{"formula": "rhombohedral Sc8AsP3Se4", "sg": "R-3m", "xc": "r²SCAN", "bulk modulus [GPa]": 92}
{"formula": "monoclinic Ag5TeO4", "sg": "C2/m", "xc": "r²SCAN", "bulk modulus [GPa]": 95}
{"formula": "monoclinic HfTi2Se4", "sg": "C2/m", "xc": "r²SCAN", "bulk modulus [GPa]": 66}
{"formula": "InAlI4", "sg": "P21/m", "xc": "r²SCAN+rVV10", "bulk modulus [GPa]": 11}
{"formula": "orthorhombic Nb12PtSn3", "sg": "Pmmm", "xc": "r²SCAN", "bulk modulus [GPa]": 180}
{"formula": "triclinic Li3Zr4F19", "sg": "P-1", "xc": "r²SCAN", "bulk modulus [GPa]": 38}
{"formula": "NiAs-type RhBi", "sg": "P63/mmc", "xc": "r²SCAN", "bulk modulus [GPa]": 128}
{"formula": "SrCo2Ge2", "sg": "I4/mmm", "xc": "r²SCAN", "bulk modulus [GPa]": 71}